Calculated properties

[ωB97M-V//r²SCAN+rVV10] fluorinated (0001)-oriented alpha-phase Al₂O₃, fluorine areal density 10.2×10¹⁴ cm⁻², ligand transfer F* + In(CH3)3 → CH3* + InF(CH3)2, which hands CH3 to a top Al atom (originally bonded to 2 O and 2 F), 1.37 nm² cell (remark: not checked against measurements; the starting site has a lower form): initial-state adsorption energy E_ads (negative values indicate binding) = -1.29 eV, reaction energy from the separated reactants to the separated products = 0.39 eV, energy of the adsorbed products relative to the separated reactants, before desorption = -1.37 eV, desorption energy (E_des) of the gas-phase product = 1.76 eV
[ωB97M-V//ωB97X-D3(BJ)] gas-phase dissociation GaCl2(iPr-amd)⁻ → GaCl2⁻ + iPr-amd, iPr-amd: N,N'-diisopropylacetamidinato (remark: not checked against measurements): dissociation energy (T = 0 K) = 1.46 eV
[RPBE//r²SCAN+rVV10] β-Si3N4(0001) with 6.0 NH2 and 6.0 NH per nm², etch step (*N)2(*NH)SiCl + HF(g) + H2O(g) → (*N)2(*NH)SiF + HCl(g) + H2O(g) (HF replacing Cl, with H2O as the proton's relay), 1.50 nm² cell (remark: r2SCAN+rVV10 missed its lab check on barriers; a higher saddle may lie on the way): activation energy from the adsorbed state = 1.49 eV
[r²SCAN] TiSi (titanium monosilicide) (Pnma), bismuth substituting for silicon (Bi(Si)), rich limits set by the pure elements or spontaneous vacancies, ignoring other compounds (remark: not checked against measurements): dissolution energy of Bi from bulk Bi (Ti-rich) = 1.83 eV, dissolution energy of Bi from bulk Bi (Si-rich) = 3.44 eV
[r²SCAN on HSE06 geometries] cubic gallium phosphide, tungsten substituting for gallium (W(Ga)), charge +1, spin 1, about Td symmetry, nucleus: P with 4 Ga at 2.35 to 2.37 Å, 5.94 Å from the atom with the most spin, mean of 12 alike: local spin population from Voronoi analysis = 0.005 electrons
[rev-vdW-DF2//r²SCAN+rVV10] α-cristobalite SiO₂(101) terminated by 4.9 non-geminal single silanol groups per nm², reaction O-Sb(OEt)2* + Sb(SiMe3)3 → O-Sb(OEt)(Sb(SiMe3)2)* + SiMe3(OEt) (ligand swap with a co-reactant; following O-H* + Sb(OEt)3 → O-Sb(OEt)2* + EtOH; the grafted Sb is bonded to one O of the surface), 1.63 nm² cell (remark: not checked against measurements; includes a rearrangement after desorption): E_des of the gaseous product = -0.17 eV
[rev-vdW-DF2] Al(N(CH3)2)3F adsorbed on Al-terminated D023-ZrAl3(110) (remark: this method missed its lab check): formation energy E_f with respect to solid aluminum and gaseous CH₄, NH₃, HF and H₂ = 0.39 eV
[HSE06] interstitial H near the SiO₂/GaN(11̄00) interface, 3.5 Å into the amorphous SiO2 from interface 2, bonded to 1 O at charge +1, bonded to 1 Si at charge -1 (remark: one site in one model): total spin moment in charge state 0 = 1 Bohr magnetons, IAO partial charge on H (charge state 0) = 0.02 e, largest local magnetic moment by Hirshfeld analysis, on H, charge state 0 = 0.80 Bohr magnetons
[r²SCAN+rVV10] Ru monomer on Ta(110) with a quarter of the first-layer atoms replaced by Ge (remark: the clean slab's structure differs between functionals; the added element's arrangement is assumed): adatom–Ge bond length (shortest) at the most stable site = 2.43 angstrom, height above the topmost atom of the clean surface at the most stable adsorption site = 1.20 angstrom, q_Bader at the most stable adsorption site = -0.95 e, abs(μ_spin) on the adatom (Hirshfeld, lowest site) = 0.00 Bohr magnetons
[r²SCAN molecular dynamics] Si(110), with one H on each top Si atom, then modified (added HF: 0.8 per nm²), recoil ejection of SiHF from the surface, kick along the outward normal to the group SiHF as a whole, which has 2 Si-Si bonds to the surface and whose Si lies 1.45 Å below the highest atom, 1.25 nm² cell at 0 K, one trajectory after a recoil of 6.557 eV: max. displacement in the slab as the SiHF group gets clear = 0.47 angstrom
[ωB97M(2) with measured sublimation enthalpies] reaction Mo(acac)3(g) + SiH4(g) → Mo(s) + SiH3OC(CH3)(CHC(CH3)(O))(g) + 8/5 CH2CCHCCH(g) + 2 CO2(g) + 43/10 H2(g), acac: acetylacetonate (remark: the same calculation in ωB97M-V missed its lab check): ΔrH(298 K) = 7.51 eV
[HSE06] interstitial O near the interface of orthorhombic Hf0.5Zr0.5O2(100) on amorphous Al2O3, 4.1 Å into the amorphous Al2O3 from interface 1, bonded to 3 Al at charge 0, bonded to 3 Al at charge -2, Fermi level at the VBM of orthorhombic Hf0.5Zr0.5O2, against O2 molecules (remark: one site in one model; the defect moves or rebonds away from this site; not checked against measurements): ΔEf, charge state 0 = 0.92 eV
[r²SCAN] L1₂ Al₃Sc Σ3 (112)[11̄0] symmetric tilt grain boundary with Mn replacing Sc, 0.61 solute atoms per nm²: min. Mn-Al interatomic distance, d_min = 2.64 angstrom, change in grain boundary normal expansion with respect to the clean boundary = -0.06 angstrom, magnetic moment of the Mn solute = 3.13 Bohr magnetons
[GGA-PBEsol] bare Rh(111), band of the symmetric Hf-Cl stretch of Cl bonded to Hf and Rh (one mode per cell) at the reacting site after the step HfCl4 → HfCl3* + Cl*, 1.0 nm² cell (remark: not checked against measurements; the product may have lower forms): out-of-plane IR intensity per cell = 1.9 km/mol
[r²SCAN] ferroelectric LiNbO3 (R3c), Ca on Li's site (remark: this charge state isn't settled): Ca–O nearest-neighbour bond length for charge 0 = 2.18 angstrom, Δr(Ca) from the lattice site, q = 0 = 0.32 angstrom
[r²SCAN+rVV10//rev-vdW-DF2] formation of 2 O* from surface-bound O₂ on the (111) facet of Ir with CO already adsorbed at an areal density of 7.8 nm⁻², 1.03 nm² cell (remark: the same calculation in rev-vdW-DF2 missed its lab check on clean surfaces' barriers): activation barrier relative to the adsorbed reactant = 0.25 eV, Ea of the reverse step, with the products adsorbed apart as the reference = 2.58 eV, change in apparent activation energy relative to the clean surface, both measured from the gas phase = 0.27 eV
[RPBE on r²SCAN geometries] Ti2N (P42/mnm), interstitial In (remark: not checked against measurements; a lower, disordered structure isn't counted): heat of solution of In from bulk indium = 6.66 eV
[TASK on r²SCAN geometries] heavily selenium-doped 3C-SiC (F-43m, doping concentration 1.5×10²¹ cm⁻³, 3.12% C-site substitution), periodic array of neutral dopants, at the undoped r2SCAN lattice, no spin-orbit coupling (remark: the same calculation in HSE06 missed its lab check): calculated host band gap change from the same number of free electrons alone (jellium countercharge, no dopant atoms) = -0.087 eV, conductivity effective mass of the undoped host with an equal electron concentration in jellium = 0.382 m_0, bare plasma frequency ωp of the dopant-free host with equally many electrons in jellium = 3.30 eV
[HSE06 on r²SCAN+rVV10 geometries] tetragonal (P42/nmc) ZrO2 with Ge on 6.25% of the cation sites and Sn on 6.25% of the cation sites, stress-free, one quasi-random Zr28Ge2Sn2O64 cell (remark: not checked against measurements): calculated E_gap (counting any defect levels) = 5.2 eV
[ωB97M-V//ωB97X-D3(BJ)] metathesis reaction MoH(O)₂I + SiH₄ → MoH₂(O)₂ + SiH₃I in the gas phase: κ_Eckart (highest TS, 100 °C) = 1, κ_Eckart (highest TS, 200 °C) = 1, κ_Eckart (highest TS, 300 °C) = 1, κ_Eckart (highest TS, 400 °C) = 1
[r²SCAN+rVV10] a shorted capacitor of tetragonal (P4mm) BaTiO3 (001) between Fe(001) electrodes, 16 cation planes thick, ending in TiO2 below and BaO above, bcc Fe strained to fit the film, abrupt single-domain model, polarized away from the top interface, reached by spontaneous reversal from the opposite polarity, planes counted from the interface that the polarization points away from (remark: not checked against measurements): out-of-plane component of the cation–anion relative polar displacement for cation layer 1 = 0.31 angstrom, out-of-plane component of the cation–anion relative polar displacement for cation layer 2 = 0.11 angstrom, out-of-plane component of the cation–anion relative polar displacement for cation layer 3 = 0.15 angstrom, out-of-plane component of the cation–anion relative polar displacement for cation layer 4 = 0.14 angstrom, out-of-plane component of the cation–anion relative polar displacement for cation layer 5 = 0.13 angstrom, out-of-plane component of the cation–anion relative polar displacement for cation layer 6 = 0.14 angstrom
[PBEsol on r²SCAN+rVV10 geometries] wurtzite Al₀.₆₇Sc₀.₃₃N(0001) film sandwiched between two Mo(110) electrodes under short-circuit boundary conditions, 8 cation planes thick, ordered alloy with zigzag chains of the rarer cation, bcc Mo strained to fit the film, single domain, with Mg in place of all the outermost cations at its top interface (remark: not checked against measurements; an interface reacted): ΦBn(P↑) − ΦBn(P↓), averaged over both interfaces = -0.51 eV, ΔE (Pup state minus P_down state) = 0.81 J/m2
[LDA] polar orthorhombic Hf₀.₅Zr₀.₅O₂ (Pca2₁) with N on 3.12% of anion sites, charge-compensated by vacancies on 1.56% of O sites, (111) film at -2% biaxial strain, one quasi-random Hf16Zr16O61N2 cell (remark: not checked against measurements): a-axis lattice parameter = 5.155 angstrom, b-axis length = 4.966 angstrom, c-axis lattice constant = 5.006 angstrom
[transition-state theory on RPBE//r²SCAN+rVV10] LiF (100) surface, ligand transfer F* + HBr → Br* + HF, which hands Br to a top Li atom (originally bonded to 5 F), 1.18 nm² cell (remark: r2SCAN+rVV10 missed its lab check on barriers; a lower path may exist; the saddle may be that of another motion): log10(rate/s⁻¹) per free site, from the gas at 1 Torr and 150 °C = -5.5, log10(rate/s⁻¹) per free site, from the gas at 1 Torr and 250 °C = -3.9, log10(rate/s⁻¹) per free site, from the gas at 1 Torr and 350 °C = -2.8
[harmonic transition-state theory on r²SCAN+rVV10//rev-vdW-DF2] SiCl₂F* dissociation to SiClF* + Cl* over Si-terminated HfSi(210) (lattice constants b < c < a) (remark: the same calculation in rev-vdW-DF2 missed its lab check on barriers): log₁₀ of the forward rate constant kf (s⁻¹) at 200 °C = 11.5, log₁₀ of the forward rate constant kf (s⁻¹) at 300 °C = 11.7, log₁₀ of the forward rate constant kf (s⁻¹) at 400 °C = 11.9, log10 kb (s⁻¹ per site, unit coverages) at 300 °C = 10.3
[HSE06 on r²SCAN geometries] amorphous In-Ga oxide (In:Ga = 2:1), Ga atom (bonded to 4 O; 1.99 Å from the defect) at an O vacancy (charge +2; the missing O was bonded to 2 In and 1 Ga; nearest metals Ga at 2.0 Å, In at 2.3 Å, In at 2.6 Å, Ga at 2.9 Å and Ga at 3.7 Å) (remark: such values missed their lab check; a learned potential made the glass): NQCC C_Q for Ga-71 = -14.1 MHz
[r²SCAN] zinc-blende cadmium telluride (F4̄3m), rhenium substituting for cadmium (Re(Cd)), net spin 4 μB at charge +1 and 5 μB at charge 0, in a metastable form at charge +1 (remark: such values missed their lab check): Franck–Condon shift dFC in charge state +1, from the geometry of charge state 0 = 0.25 eV, mean number of phonons emitted (Huang–Rhys factor) on relaxing in charge state +1 from the charge 0 geometry = 34, effective phonon energy at charge +1, +1/0 configuration coordinate = 7 meV, Franck–Condon shift dFC in charge state 0, from the geometry of charge state +1 = 0.29 eV, mean number of phonons emitted (Huang–Rhys factor) on relaxing in charge state 0 from the charge +1 geometry = 38, effective phonon energy at charge 0, +1/0 configuration coordinate = 7 meV
[r²SCAN+rVV10] O/TiN(111) (1 ML in bulk-continuation N sites, 1/3 of the O present as OH), F atom (in CHF2; bonded to C; accepting an H bond from O; one of 2 alike) of reacted CF2 (turned into CHF2 (with H from the slab, on O)), coverage 1.08 per nm² (remark: an idealized termination; other products may be lower): r(F-C) = 1.36 angstrom, length of the hydrogen bond accepted from oxygen, measured between H and the acceptor = 2.15 angstrom, height along the surface normal, measured from the adsorbate-free slab's topmost heavy atom = 2.0 angstrom
[r²SCAN] hexagonal Ru (P63/mmc, no. 194), Al on one Ru site paired with Cl displaced from the center of a second, vacant Ru site, 96-site supercell, 3.08 Å apart, on lattice sites 2.65 Å apart, sharing no host neighbours, Cl beside 3 Ru: closest Cl-Ru contact = 2.32 angstrom, off-center displacement of Cl = 0.52 angstrom
[HISS + one-dimensional multiphonon theory with HSE06 coupling] HfO₂ (hafnium oxide) (Pca2₁), nitrogen substituting for oxygen (N(O)), on the O site with 3 Hf neighbours at a mean 2.10 Å, net spin 1 μB at charge +4 and 0 μB at charge +3 (remark: it has rearranged away from the named sites; one charge is never the lowest (negative U); the repulsion is overstated; such values missed their lab check badly, and real capture can be far faster): hole capture cross section by direct multiphonon emission at room temperature for the defect in charge state +3 = 8.7e-20 cm²
[rev-vdW-DF2//r²SCAN+rVV10] m-ZrO₂(1̄11) fluorinated to 18.0 F per nm², reaction Zr(acac)* + F* + Sn(acac)2(g) → Zr(acac)2* + SnF(acac)(g) at a top Zr atom (originally bonded to 6 F; already out on the surface, 6.4 Å from its lattice site), in a rebuilt form of the surface, 1.33 nm² cell (remark: not checked against measurements; includes a rearrangement of the surface; the last uptake includes an O atom's return to its site; the surface has many rebuilt forms, and lower ones may exist; the surface is metastable, as it has a lower form): ligand uptake energy (negative = exothermic) = -0.81 eV
[HSE06] 3C-silicon carbide, silicon-vacancy-assisted migration of silicon-site aluminum, path: the lowest for long-range travel, charge -1 (remark: a change of spin could lower the barrier; the pair may not be bound; not checked against measurements): Em = 5.35 eV, pressure derivative of the migration barrier, dE_m/dP = 11.6 Å3, strain derivative of the migration barrier for biaxial strain in the (001) plane (tensile positive), minimum over orientations = -352 meV/%, dE_m/dε for in-plane biaxial strain, (001) plane (ε > 0 in tension, max. over orientations) = 29 meV/%, min. dE_m/dε over orientations (uniaxial stress ∥ [110], tensile ε > 0) = -192 meV/%, largest (most positive) strain coefficient of the migration energy among orientations, under uniaxial tension along [110] = 46 meV/%